First-principles data

When Li3AgGe in Cmcm is calculated with G₀W₀@r2SCAN, the hot-electron lifetime at 2 eV (G0W0) is 5.6 fs, the G0W0 electron inelastic mean free path at 2 eV is 4.0 nm, the G0W0 electron inelastic mean free path at 5 eV is 1.7 nm, the τh at 2 eV (G₀W₀) is 2.9 fs and the inelastic mean free path (IMFP) of 2 eV holes from G₀W₀ is 1.6 nm.
We ran G₀W₀@r2SCAN on Zr2NTe in R3m and found that its hot-electron lifetime at 2 eV (G0W0) is 5.5 fs, its G0W0 electron inelastic mean free path at 2 eV is 2.2 nm, its G0W0 electron inelastic mean free path at 5 eV is 0.5 nm, its τh at 2 eV (G₀W₀) is 7.6 fs and its inelastic mean free path (IMFP) of 2 eV holes from G₀W₀ is 2.8 nm.
When Ni2ZrAl in Fm-3m is calculated with G₀W₀@r2SCAN, the hot-electron lifetime at 2 eV (G0W0) is 7.4 fs, the G0W0 electron inelastic mean free path at 2 eV is 3.09 nm, the G0W0 electron inelastic mean free path at 5 eV is 1.3 nm, the τh at 2 eV (G₀W₀) is 3.4 fs and the inelastic mean free path (IMFP) of 2 eV holes from G₀W₀ is 0.5 nm.
We ran G₀W₀@r2SCAN on Pt3Au2 in R-3m (start: r²SCAN) and found that its hot-electron lifetime at 2 eV (G0W0) is 6.5 fs, its G0W0 electron inelastic mean free path at 2 eV is 8.9 nm, its τh at 2 eV (G₀W₀) is 3.2 fs, its inelastic mean free path (IMFP) of 2 eV holes from G₀W₀ is 1.2 nm and its G0W0 electron inelastic mean free path at 5 eV is 2.77 nm.
We ran G₀W₀@r2SCAN on β-TiCu3 and found that its hot-electron lifetime at 2 eV (G0W0) is 2.8 fs, its G0W0 electron inelastic mean free path at 2 eV is 0.8 nm, its G0W0 electron inelastic mean free path at 5 eV is 0.69 nm, its τh at 2 eV (G₀W₀) is 9.5 fs and its inelastic mean free path (IMFP) of 2 eV holes from G₀W₀ is 2.0 nm.
When NiPdTe in Pnma is calculated with G₀W₀@r2SCAN, the hot-electron lifetime at 2 eV (G0W0) is 7.2 fs, the G0W0 electron inelastic mean free path at 2 eV is 3.7 nm, the G0W0 electron inelastic mean free path at 5 eV is 1.6 nm, the τh at 2 eV (G₀W₀) is 3.8 fs and the inelastic mean free path (IMFP) of 2 eV holes from G₀W₀ is 0.4 nm.
When Ni2BeSi in Fm-3m is calculated with G₀W₀@r2SCAN, the hot-electron lifetime at 2 eV (G0W0) is 6.8 fs, the G0W0 electron inelastic mean free path at 2 eV is 7.3 nm, the G0W0 electron inelastic mean free path at 5 eV is 2.7 nm, the τh at 2 eV (G₀W₀) is 5.5 fs and the inelastic mean free path (IMFP) of 2 eV holes from G₀W₀ is 1.3 nm.
When HfNiAu in I4mm is calculated with G₀W₀@r2SCAN, the hot-electron lifetime at 2 eV (G0W0) is 11.6 fs, the G0W0 electron inelastic mean free path at 2 eV is 3.8 nm, the G0W0 electron inelastic mean free path at 5 eV is 0.7 nm, the τh at 2 eV (G₀W₀) is 5.3 fs and the inelastic mean free path (IMFP) of 2 eV holes from G₀W₀ is 0.7 nm.
We ran G₀W₀@r2SCAN on SrNiSn in P2_1/c and found that its hot-electron lifetime at 2 eV (G0W0) is 5.8 fs, its G0W0 electron inelastic mean free path at 2 eV is 2.1 nm, its G0W0 electron inelastic mean free path at 5 eV is 0.65 nm, its τh at 2 eV (G₀W₀) is 3.5 fs and its inelastic mean free path (IMFP) of 2 eV holes from G₀W₀ is 0.4 nm.
When Hf3Sb in I-4 is calculated with G₀W₀@r2SCAN, the hot-electron lifetime at 2 eV (G0W0) is 5.7 fs, the G0W0 electron inelastic mean free path at 2 eV is 0.9 nm, the G0W0 electron inelastic mean free path at 5 eV is 0.2 nm, the τh at 2 eV (G₀W₀) is 2.7 fs and the inelastic mean free path (IMFP) of 2 eV holes from G₀W₀ is 0.4 nm.
We ran G₀W₀@r2SCAN on WRh in Pmma and found that its hot-electron lifetime at 2 eV (G0W0) is 9.7 fs, its G0W0 electron inelastic mean free path at 2 eV is 4.0 nm, its G0W0 electron inelastic mean free path at 5 eV is 1.6 nm, its τh at 2 eV (G₀W₀) is 7.0 fs and its inelastic mean free path (IMFP) of 2 eV holes from G₀W₀ is 2.2 nm.
When Hf3Te2 in I4/mmm is calculated with G₀W₀@r2SCAN, the hot-electron lifetime at 2 eV (G0W0) is 4.9 fs, the G0W0 electron inelastic mean free path at 2 eV is 1.91 nm, the G0W0 electron inelastic mean free path at 5 eV is 0.6 nm, the τh at 2 eV (G₀W₀) is 3.6 fs and the inelastic mean free path (IMFP) of 2 eV holes from G₀W₀ is 1.0 nm.
We ran G₀W₀@r2SCAN on L10 TiAl and found that its hot-electron lifetime at 2 eV (G0W0) is 4.0 fs, its G0W0 electron inelastic mean free path at 2 eV is 1.6 nm, its G0W0 electron inelastic mean free path at 5 eV is 0.7 nm, its τh at 2 eV (G₀W₀) is 4.3 fs and its inelastic mean free path (IMFP) of 2 eV holes from G₀W₀ is 2.06 nm.
When ThRu2Al10 in Cmcm is calculated with G₀W₀@r2SCAN, the hot-electron lifetime at 2 eV (G0W0) is 11.3 fs, the G0W0 electron inelastic mean free path at 2 eV is 2.4 nm, the G0W0 electron inelastic mean free path at 5 eV is 0.6 nm, the τh at 2 eV (G₀W₀) is 11.1 fs and the inelastic mean free path (IMFP) of 2 eV holes from G₀W₀ is 2.5 nm.
When Ti3B4 in Immm is calculated with G₀W₀@r2SCAN, the hot-electron lifetime at 2 eV (G0W0) is 8.4 fs, the G0W0 electron inelastic mean free path at 2 eV is 3.6 nm, the G0W0 electron inelastic mean free path at 5 eV is 0.48 nm, the τh at 2 eV (G₀W₀) is 7.5 fs and the inelastic mean free path (IMFP) of 2 eV holes from G₀W₀ is 2.2 nm.
When BiIn4Te3 in I4/mmm is calculated with G₀W₀@r2SCAN, the hot-electron lifetime at 2 eV (G0W0) is 14.0 fs, the G0W0 electron inelastic mean free path at 2 eV is 10.4 nm, the G0W0 electron inelastic mean free path at 5 eV is 2.6 nm, the τh at 2 eV (G₀W₀) is 8.5 fs and the inelastic mean free path (IMFP) of 2 eV holes from G₀W₀ is 5.4 nm.
When Nb2Ga3 in Fdd2 is calculated with G₀W₀@r2SCAN, the hot-electron lifetime at 2 eV (G0W0) is 5.3 fs, the G0W0 electron inelastic mean free path at 2 eV is 1.2 nm, the G0W0 electron inelastic mean free path at 5 eV is 0.6 nm, the τh at 2 eV (G₀W₀) is 8.8 fs and the inelastic mean free path (IMFP) of 2 eV holes from G₀W₀ is 1.8 nm.
We ran G₀W₀@r2SCAN on Ca4Cu3Ga in Pmm2 and found that its hot-electron lifetime at 2 eV (G0W0) is 3.9 fs, its G0W0 electron inelastic mean free path at 2 eV is 1.6 nm, its G0W0 electron inelastic mean free path at 5 eV is 0.29 nm, its τh at 2 eV (G₀W₀) is 5.5 fs and its inelastic mean free path (IMFP) of 2 eV holes from G₀W₀ is 1.5 nm.
When Sc2SbS in Pnma is calculated with G₀W₀@r2SCAN, the hot-electron lifetime at 2 eV (G0W0) is 2.6 fs, the G0W0 electron inelastic mean free path at 2 eV is 0.33 nm, the G0W0 electron inelastic mean free path at 5 eV is 0.5 nm, the τh at 2 eV (G₀W₀) is 10.8 fs and the inelastic mean free path (IMFP) of 2 eV holes from G₀W₀ is 3.3 nm.
When SrPt2As2 in P2_1/c is calculated with G₀W₀@r2SCAN, the hot-electron lifetime at 2 eV (G0W0) is 8.1 fs, the G0W0 electron inelastic mean free path at 2 eV is 3.3 nm, the G0W0 electron inelastic mean free path at 5 eV is 1.14 nm, the τh at 2 eV (G₀W₀) is 6.6 fs and the inelastic mean free path (IMFP) of 2 eV holes from G₀W₀ is 1.9 nm.
We ran G₀W₀@r2SCAN on Y4Pd3Ga in Pmm2 and found that its hot-electron lifetime at 2 eV (G0W0) is 4.0 fs, its G0W0 electron inelastic mean free path at 2 eV is 1.2 nm, its G0W0 electron inelastic mean free path at 5 eV is 0.4 nm, its τh at 2 eV (G₀W₀) is 4.8 fs and its inelastic mean free path (IMFP) of 2 eV holes from G₀W₀ is 1.2 nm.
We ran G₀W₀@r2SCAN on LaGeBi in Cmcm and found that its hot-electron lifetime at 2 eV (G0W0) is 27.7 fs, its G0W0 electron inelastic mean free path at 2 eV is 3.0 nm, its G0W0 electron inelastic mean free path at 5 eV is 0.6 nm, its τh at 2 eV (G₀W₀) is 8.5 fs and its inelastic mean free path (IMFP) of 2 eV holes from G₀W₀ is 3.4 nm.
When TaNbSe3 in P2_1/m is calculated with G₀W₀@r2SCAN, the hot-electron lifetime at 2 eV (G0W0) is 5.2 fs, the G0W0 electron inelastic mean free path at 2 eV is 1.3 nm, the G0W0 electron inelastic mean free path at 5 eV is 0.6 nm, the τh at 2 eV (G₀W₀) is 5.7 fs and the inelastic mean free path (IMFP) of 2 eV holes from G₀W₀ is 1.8 nm.
When orthorhombic IrSi is calculated with G₀W₀@r2SCAN, the hot-electron lifetime at 2 eV (G0W0) is 8.9 fs, the G0W0 electron inelastic mean free path at 2 eV is 4.9 nm, the G0W0 electron inelastic mean free path at 5 eV is 2.3 nm, the τh at 2 eV (G₀W₀) is 4.4 fs and the inelastic mean free path (IMFP) of 2 eV holes from G₀W₀ is 1.3 nm.
When BaPd2Al in Pmmn is calculated with G₀W₀@r2SCAN, the hot-electron lifetime at 2 eV (G0W0) is 5.4 fs, the G0W0 electron inelastic mean free path at 2 eV is 2.7 nm, the G0W0 electron inelastic mean free path at 5 eV is 0.7 nm, the τh at 2 eV (G₀W₀) is 12.9 fs and the inelastic mean free path (IMFP) of 2 eV holes from G₀W₀ is 1.9 nm.
When ZrBi2 in Pnnm is calculated with G₀W₀@r2SCAN, the hot-electron lifetime at 2 eV (G0W0) is 8.8 fs, the G0W0 electron inelastic mean free path at 2 eV is 1.66 nm, the G0W0 electron inelastic mean free path at 5 eV is 0.4 nm, the τh at 2 eV (G₀W₀) is 10.4 fs and the inelastic mean free path (IMFP) of 2 eV holes from G₀W₀ is 2.9 nm.
When Ba4AlSi3 in Pmm2 is calculated with G₀W₀@r2SCAN, the hot-electron lifetime at 2 eV (G0W0) is 3.4 fs, the G0W0 electron inelastic mean free path at 2 eV is 1.6 nm, the G0W0 electron inelastic mean free path at 5 eV is 0.6 nm, the τh at 2 eV (G₀W₀) is 3.1 fs and the inelastic mean free path (IMFP) of 2 eV holes from G₀W₀ is 0.77 nm.
We ran G₀W₀@r2SCAN on W5Ge3 in I4/mcm and found that its hot-electron lifetime at 2 eV (G0W0) is 4.6 fs, its G0W0 electron inelastic mean free path at 2 eV is 1.2 nm, its G0W0 electron inelastic mean free path at 5 eV is 0.6 nm, its τh at 2 eV (G₀W₀) is 7.4 fs and its inelastic mean free path (IMFP) of 2 eV holes from G₀W₀ is 2.31 nm.
When TcRu3 in P6_3/mmc is calculated with G₀W₀@r2SCAN, the hot-electron lifetime at 2 eV (G0W0) is 7.0 fs, the G0W0 electron inelastic mean free path at 2 eV is 2.3 nm, the G0W0 electron inelastic mean free path at 5 eV is 1.81 nm, the τh at 2 eV (G₀W₀) is 7.7 fs and the inelastic mean free path (IMFP) of 2 eV holes from G₀W₀ is 2.8 nm.
When Y2PtSi in Amm2 is calculated with G₀W₀@r2SCAN, the hot-electron lifetime at 2 eV (G0W0) is 4.8 fs, the G0W0 electron inelastic mean free path at 2 eV is 1.75 nm, the G0W0 electron inelastic mean free path at 5 eV is 0.5 nm, the τh at 2 eV (G₀W₀) is 2.8 fs and the inelastic mean free path (IMFP) of 2 eV holes from G₀W₀ is 1.0 nm.
When LiTiPt2 in I4/mmm is calculated with G₀W₀@r2SCAN, the hot-electron lifetime at 2 eV (G0W0) is 3.2 fs, the G0W0 electron inelastic mean free path at 2 eV is 0.9 nm, the G0W0 electron inelastic mean free path at 5 eV is 1.1 nm, the τh at 2 eV (G₀W₀) is 12.9 fs and the inelastic mean free path (IMFP) of 2 eV holes from G₀W₀ is 7.6 nm.
We ran G₀W₀@r2SCAN on ThFe2Al10 in Cmcm and found that its hot-electron lifetime at 2 eV (G0W0) is 9.9 fs, its G0W0 electron inelastic mean free path at 2 eV is 2.6 nm, its G0W0 electron inelastic mean free path at 5 eV is 0.6 nm, its τh at 2 eV (G₀W₀) is 5.8 fs and its inelastic mean free path (IMFP) of 2 eV holes from G₀W₀ is 1.01 nm.